Calculated properties

r2SCAN run on Si0.5Ge0.5(100)-(2×1), with one H on each dimer atom, then modified (added HCl: 3.3 per nm²), recoil ejection of GeHSiCl3 from the surface, kick along the outward normal to the group GeHSiCl3 as a whole, which has 1 Ge-Ge and 1 Ge-Si bonds to the surface and whose Ge lies 3.46 Å below the highest atom, 1.22 nm² cell at 0 K finished: length of its Ge-Ge bond to the surface (before the kick) = 2.44 Å, bond length d_Ge–Si to the substrate before the impulse = 2.40 Å, initial Ge-Si bond length within the group = 2.38 Å, initial Ge-H bond length within the group = 1.55 Å, ⟨d(Cl-Si)⟩ within the group before the kick = 2.05 Å, summed Bader atomic charges of the moiety before the momentum kick = -0.18 e